trigonal MgSrO$_2$ (space group P3$_1$21, No. 152) by LAK -> CBM effective mass 0.42 m_0
tetragonal ScY$_4$La$_4$ (100) surface (space group I4/mmm, No. 139), 10.6 Å film by hybrid DFT (HSE06) -> work function Φ 3.0 eV
cubic AlFeMnTi (space group F-43m, No. 216), Cd substitutional on Al, 1 in 8 by DFT (r2SCAN) (remark: doubtful) -> lattice parameter a 6.072 Å, average nearest-neighbor distance at the 8-coordinate dopant site 2.691 Å, change in cell volume per atom 1.777 %
Co2Ni2GeSi3 (space group Fmm2), (110) surface, 4.4 Å film by DFT (r2SCAN) -> magnetic moment per atom 0.2 Bohr magnetons per atom
IrCu3 (space group R-3m), (11-20) surface, 3.9 Å film by DFT (LDA) -> work function Φ 4.7 eV
Mg2RhNiSb2 (space group C2/c), Si substituting for Sb, 1 in 8 by optB86b-vdW -> density of states within about 0.4 eV of the Fermi energy 0.561 states/eV per atom
SrBiO2Br (space group P21/m), (110) surface, 10.8 Å film by DFT (r2SCAN) -> valence band maximum below the vacuum level 6.2 eV
orthorhombic Al$_2$Mg$_5$Ba (space group Immm, No. 71), Sr substitutional on Ba, 12.5% Sr by DFT (PBEsol) -> density of states within about 0.4 eV of the Fermi energy 0.434 states/eV per atom
triclinic FrSbO$_3$ (space group P-1, No. 2) by hybrid DFT (HSE06) -> calculated maximum bandgap in the neighbourhood of the Fermi energy 3.894 eV, calculated energy gap between occupied and unoccupied states 3.894 eV
Mn3Si4 (space group I4/mmm) by DFT (PBEsol) -> density of states within about 0.2 eV of the Fermi energy 0.639 states/eV per atom, isotropic shear modulus μ (Hill approximation) 107.4 GPa, E$_{VRH}$ 278.6 GPa, elastic modulus C$_{11}$ 371.0 GPa, elastic modulus C$_{12}$ 161.1 GPa, elastic modulus C$_{13}$ 141.4 GPa
D022 NbPd3 (space group I4/mmm), V substituting for Pd (site 2 of 2), 1 in 27 by MACE-MPA-0 (machine-learned potential) -> substitution energy 1.0 eV
monoclinic Mo$_4$S$_7$Te (space group Cm, No. 8), neutral Te interstitial, 24-atom cell, from the pure elements by DFT (LDA) (remark: doubtful: it includes the strain energy of another functional's geometry) -> ΔE$_f$ 2.2 eV
rhombohedral Y$_8$GeP$_3$Te$_4$ (space group R-3m, No. 166), I substitutional on Te (site 1 of 2), 1 in 8 by hybrid DFT (HSE06) -> substitution energy 1.2 eV
tetragonal Ni$_4$La$_2$GeSi$_3$ (space group P-4m2, No. 115) by hybrid DFT (HSE06) -> density of states within about 0.4 eV of the Fermi energy 0.458 states/eV per atom
trigonal WTaGe (space group P31m, No. 157), Zr substitutional on Ta, 1 in 9 by r2SCAN+SOC -> substitution energy -0.8 eV
SnGe3Se8 (space group C2) by RS-DDH -> calculated VBM–CBM gap 2.7 eV
rhombohedral TiHf$_2$Te$_6$ (space group R-3, No. 148), nanosheet, 1 layer by rVV10 -> E$_{form}$ -0.6 eV per atom
tetragonal PtIrZr$_4$ (101) surface (space group P4/mcc, No. 124), 8.4 Å film by DFT (r2SCAN) -> calculated VBM–CBM gap 0.0 eV
tetragonal MnCuIn$_2$S$_4$ (space group I-42m, No. 121), Zn substitutional on In, 1 in 8 by vdW-DF2 (remark: doubtful: it includes the strain energy of another functional's geometry) -> substitution energy -1.4 eV
trigonal Al$_3$Cu$_2$NiY$_3$ (space group P31m, No. 157) by v2-sregTM -> density of states within about 0.4 eV of the Fermi energy 0.728 states/eV per atom
hexagonal CdBaOPo (11-20) surface (space group P6$_3$mc, No. 186), 11.1 Å film by r2SCAN+D4 -> conduction band minimum below the vacuum level 2.8 eV
tetragonal Ag$_2$MgSiS$_4$ (100) surface (space group I-42m, No. 121), 8.2 Å film by DFT (PBEsol) -> conduction band minimum below the vacuum level 4.9 eV
tetragonal CuTa$_4$Te$_4$Se$_4$ (space group I-4m2, No. 119) by hybrid DFT (HSE06) -> density of states within about 0.4 eV of the Fermi energy 0.572 states/eV per atom
tetragonal Al$_4$Fe$_5$Si (110) surface (space group P4/mmm, No. 123), 4.0 Å film by PBEsol+SOC -> work function Φ 4.5 eV
tetragonal NbTaC$_2$ (100) surface (space group P4/nmm, No. 129), 6.3 Å film by DFT (r2SCAN) -> average nearest-neighbor distance 2.118 Å, slab thickness between the outermost nuclei 4.709 Å, closest atom–atom distance 2.077 Å
orthorhombic Sn$_3$PtSr (space group Fmm2, No. 42) by SCAN -> calculated VBM–CBM gap 0.0 eV
tetragonal Cu$_3$Ag$_4$ (100) surface (space group I4mm, No. 107), 7.1 Å film by DFT (r2SCAN) -> surface energy γ 1.2 J m-2
orthorhombic Sn$_4$Sb$_2$TeSe (space group Fmm2, No. 42), neutral Te on the Sn site (next to 2 Sb, 2 Se and 2 Te), 32-atom cell by DFT (PBEsol) -> density of states within about 0.4 eV of the Fermi energy 0.432 states/eV per atom
tetragonal ScGeO (100) surface (space group P4/nmm, No. 129), 5.5 Å film by hybrid DFT (HSE06) -> calculated VBM–CBM gap 0.0 eV
monoclinic Ga$_2$Ag$_2$S$_3$Te (space group C2, No. 5), Sn substitutional on Ga, 1 in 8 by r2SCAN-L (remark: doubtful: it includes the strain energy of another functional's geometry) -> substitution energy 1.5 eV
orthorhombic hafnium monoboride (space group Cmcm, No. 63) by MACE-MPA-0 (machine-learned potential) -> volume per atom 13 A^3/atom
WMoSe3Te (space group P-6m2), As substituting for Se (site 2 of 3), 1 in 18 by hybrid DFT (HSE06) (remark: doubtful) -> total spin magnetic moment of the cell 0.498 μ_B, maximum local spin moment 0.120 μ_B